Simulation summary

With the study of doping limits (r2SCAN+rVV10, against HSE06's band edges), we obtain for MgZn3O4 (Cm) a CBM energy minus n-type Fermi-level pinning energy of -1.54 eV and a p-type doping limit relative to the valence band maximum of 0.11 eV.

Calculations on MoTeSe (P-3m1) with the study of doping limits (r2SCAN+rVV10, against HSE06's band edges) yield a CBM energy minus n-type Fermi-level pinning energy of -0.90 eV and a p-type doping limit relative to the valence band maximum of -1.14 eV.

Calculations on HgInAlTe4 (I-4) with the study of doping limits (r2SCAN+rVV10, against HSE06's band edges) yield a CBM energy minus n-type Fermi-level pinning energy of 0.36 eV, a p-type doping limit relative to the valence band maximum of 0.38 eV and a lower of the n-type and p-type doping limits of 0.36 eV.

With the study of doping limits (r2SCAN, against HSE06's band edges), we obtain for TlAg2GaSe4 (I-4) a CBM energy minus n-type Fermi-level pinning energy of -0.332 eV and a p-type doping limit relative to the valence band maximum of 0.12 eV.